DFT results

Within r2SCAN+rVV10, polar orthorhombic ZrO2 with Ti substituting for 6.25% of the cations ((111) growth plane, +1% biaxial strain, disorder represented by a single quasi-random Zr30Ti2O64 supercell) is found to have a mean qB(Ti) of 2.35 e, a mean qB(Zr) of 2.69 e and a mean qB(O) of -1.33 e. polar orthorhombic Hf0.5Zr0.5O2 with Ti substituting for 6.25% of the cations ((001) growth plane, -2% biaxial strain, disorder represented by a single quasi-random Hf15Zr15Ti2O64 supercell) was studied in r2SCAN+rVV10, where its mean qB(Ti) equals 2.36 e, its mean qB(Hf) equals 2.72 e, its mean qB(Zr) equals 2.69 e and its mean qB(O) equals -1.34 e. Within r2SCAN+rVV10, tetragonal HfO2:Ti (P42/nmc, Ti at 6.25% of cations) (polar-phase (111) in-plane lattice, ε∥ = +1%, this phase in its lowest-energy epitaxial orientation, single quasirandom Hf30Ti2O64 supercell) (remark: the tetragonal cell is distorted, and is tetragonal only on average) is found to have a mean qB(Ti) of 2.35 e, a mean qB(Hf) of 2.74 e and a mean qB(O) of -1.36 e.